First-principles data

[LDA] SnS2 (space group I41/amd), Ge substituting for S, 1 in 16: computed gap between filled and empty levels = 0.000 eV
[HISS] Zn3S2Te (space group P3m1): computed widest gap near the Fermi level = 1.629 eV, computed gap between filled and empty levels = 1.629 eV
[GGA-PBEsol] PbSnSSe (space group R3m), (11-20) surface, 10.5 Å film (remark: doubtful: the cells may differ in a second way, such as a distortion that only some of them made, so their differences needn't come from the stated change): surface energy = 0.4 J/m²
[PET-OMAD-S (machine-learned potential)] KIrSe2 (space group R-3m), (11-20)-oriented surface, 9.7-Å-thick slab: surface energy = 0.9 J/m²
[TM] PdNiSb (space group F-43m), (110) surface, 8.3 Å film: density of states within about 0.2 eV of the Fermi level = 0.762 states/eV per atom
[GGA-PBEsol] Pd6AuSn (space group P-6m2): energy of formation = -0.3 eV per atom
[GGA-PBEsol] TlCrVI6 (space group P312), (11-20)-oriented surface, 3.5-Å-thick slab: mean distance to the nearest neighbour = 2.649 Å, shortest distance between two atoms = 2.522 Å
[CAM-B3LYP] tetragonal silicon disulfide, Fe_Si, Fe doping level: 25% (remark: doubtful): computed widest gap near the Fermi level = 2.981 eV
[HSE] Ba3Ti3PO8 (space group P1), far pair: computed widest gap near the Fermi level = 1.798 eV, computed gap between filled and empty levels = 1.798 eV
[HSE] TiW2NbO8 (space group Cmmm): computed band gap = 0.0 eV
[GGA-PBEsol] Zr6GeBi2 (space group P-62m), (10-10)-oriented surface, 6.6-Å-thick slab (remark: doubtful: the average over energy may be far from the value at the Fermi level itself, and can even change the other way): density of states within about 0.2 eV of the Fermi level = 1.053 states/eV per atom
[LDA] Ag4Al5 (space group I4/mmm), (100) surface, 12.8 Å film: density of states within about 0.2 eV of the Fermi level = 0.338 states/eV per atom
[r²SCAN] Ca2ZnGa6 (space group C2/m), (110) surface, 10.1 Å film: mean distance to the nearest neighbour = 2.668 Å, shortest distance between two atoms = 2.522 Å
[GGA-PBEsol] KScTl2I6 (space group R3), Br_I (site 1 of 2), 1 of 18 replaced: substitution energy = -0.5 eV
[MACE-MPA-0 (machine-learned potential)] Ti5Cr3N8 (space group P4mm): bulk modulus = 213 GPa
[mBEEF] Sr2Pt4Ga3Sn (space group P-4m2): density of states within about 0.4 eV of the Fermi level = 0.458 states/eV per atom
[HSE12s] Sc2HfIn3 (space group P4/mmm), (101)-oriented surface, 12.2-Å-thick slab: computed band gap = 0.0 eV
[HSE12s] Ca2AlO4 (space group I4/mmm): density of states within about 0.4 eV of the Fermi level = 0.585 states/eV per atom
[HSE03] K8Na3Tl13 (space group R-3m), neutral K_i, periodic cell with 24 atoms (remark: doubtful: the average over energy may be far from the value at the Fermi level itself, and can even change the other way): density of states within about 0.4 eV of the Fermi level = 0.291 states/eV per atom
[HSE] ordered BaIn3.5Al0.5 (space group P-4m2): density of states within about 0.4 eV of the Fermi level = 0.240 states/eV per atom
[r2SCAN+SOC] BaRhPtIn2 (space group P4/nmm): density of states within about 0.2 eV of the Fermi level = 0.447 states/eV per atom
[r²SCAN] TiVGe (space group I4/mmm): density of states within about 0.2 eV of the Fermi level = 0.522 states/eV per atom
[LDA] Ti2NbCN2 (space group I4/mmm), (110)-oriented surface, 8.6-Å-thick slab: work function = 3.4 eV
[r²SCAN] AuCuIn, (001)-cut slab, thickness: approx. 14 Å, indexing: ordered cell: density of states within about 0.2 eV of the Fermi level = 0.285 states/eV per atom